| formula | symmetry | system | functional | remark | result |
|---|---|---|---|---|---|
| amorphous ternary oxide containing indium and zinc in a mole ratio of 1 to 5 | - | Zn atom (bonded to 4 O at 1.90 to 2.04 Å), non-defective cell, melt-quench realization 6 | r2SCAN | such values missed their lab check; a learned potential made the glass | ⁶⁷Zn quadrupolar coupling constant C_Q 19.5 MHz; electric field gradient asymmetry parameter 0.70 |
| a-Al2O3 with F coverage of 7.2 nm⁻² | - | surface F atom (bonded to Al, and to Al of the adsorbate; 0.3 Å above the adsorbate-free surface's top heavy atom) beside intact adsorbed AlMe2(OiPr), adsorbate coverage of 0.90 per nm² | PBEsol ΔSCF on r2SCAN+rVV10 geometries | its lab check passed, but had no case like this; one small patch, and a learned potential made the glass; the surface is metastable, as it has a lower form; a bond of the surface opens | F 1s BE (vs. E_vac of the adsorbate-free surface, one-point calibration to experiment) 693.20 eV |
| zinc-blende InP | - | As on the In site, charge +1, spin 1/2, about Td symmetry, nucleus: As with 4 P at 2.45 to 2.47 Å, part of the defect, 2.45 Å from the atom with the most spin | HSE06 | the isotropic part lacks core polarization; in a test radical the isotropic part was over 25% off the all-electron value | Fermi contact hyperfine constant of ⁷⁵As 3176 MHz; axial hyperfine interaction parameter b for ⁷⁵As (where A∥ = a + 2b) 0.00 MHz |
| β-Si3N4(0001) surface with 6.0 NH2/nm² and 6.0 NH/nm² | - | reaction N-H* + B(NMe2)3 → N-B(NMe2)2* + HNMe2 (first ligand exchange), cell area 1.50 nm² | transition-state theory on rev-vdW-DF2//r2SCAN+rVV10 | r2SCAN+rVV10 missed its lab check on barriers | log10 k for the surface reaction of the adsorbed reactant (k in s⁻¹, 100 °C) -14.7; log10 k for the surface reaction of the adsorbed reactant (k in s⁻¹, 200 °C) -9.1; log10 k for the surface reaction of the adsorbed reactant (k in s⁻¹, 300 °C) -5.4; log10 k for the surface reaction of the adsorbed reactant (k in s⁻¹, 400 °C) -2.8 |
| elementary step Al(CH3)3* → Al(CH3)2* + CH3* on the Al/Sc termination of Al3Sc(111) in the presence of 10.3 preadsorbed Sc atoms/nm² | - | supercell area of 1.16 nm² | r2SCAN+rVV10//rev-vdW-DF2 | this method puts whole depositions too far uphill; the surface itself rearranges; may include the slab's own magnetism; the program warned about an electronic state | energy of reaction with all species adsorbed separately -0.15 eV |
| Zn2SnO4 | P4_122, tetragonal | Se on the O site, site 8d, coordination Zn ×3, Sn ×1, d_avg = 2.04 Å | r2SCAN with HSE06 band edges | a further charge may be stable | maximum stable charge state 4 e; q_min (lowest stable charge state) 0.00 e |
| rock salt GaN with Be on 12.5% of the cation sites and Sn on 12.5% of the cation sites | - | stress-free, one quasi-random Ga36Be6Sn6N48 cell | r2SCAN | not checked against measurements | lattice constant a 4.287 angstrom |
| reaction Rh(hfac)(CO)2* → Rh(CF3C(O)CC(CF3)O)(CO)2* + H* on Rh(100) | - | hfac: hexafluoroacetylacetonate | harmonic transition-state theory on rev-vdW-DF2 | this method missed its lab check on barriers | log10 of the forward rate constant in s⁻¹ at 200 °C 2.6; log10 of the forward rate constant in s⁻¹ at 300 °C 4.5; log10 of the forward rate constant in s⁻¹ at 400 °C 5.8; log10 of the backward rate constant in site⁻¹ s⁻¹ at 300 °C and unit coverages 5.0; reactive sticking coefficient at 300 °C (log10) 0.0 |